Calculated properties

[HISS] Pb₃Sn₃S₂Se₄ (P3̄m1, no. 164), (101̄0) surface plane, d_slab = 3.6 Å: ionization potential (IP) = 5.1 eV